First-principles data

When Mg8Rh2Zn (C2/m) is calculated with r2SCAN meta-GGA, the formation energy per atom is -0.26 eV per atom.
We ran r2SCAN meta-GGA on Al2Cu4ScTi (I4_1/amd) and found that its formation energy per atom is -0.40 eV per atom.
We ran r2SCAN meta-GGA on Ga7Ti3 (C2/m) and found that its formation energy per atom is -0.43 eV per atom.
When C9H19BN4O5 (Cc) is calculated with r2SCAN+rVV10, the formation energy per atom is -0.37 eV per atom.
We ran r2SCAN+rVV10 on Cl6InNaPb2 (R3) and found that its formation energy per atom is -1.44 eV per atom.
We ran r2SCAN meta-GGA on BaGe2MgPd (I-4m2) and found that its formation energy per atom is -0.60 eV per atom.
We ran r2SCAN+rVV10 on C7H12O10SZn (Cc) and found that its formation energy per atom is -0.84 eV per atom.
We ran r2SCAN+U on AgF6NiPd (P4_2nm) and found that its formation energy per atom is -1.66 eV per atom.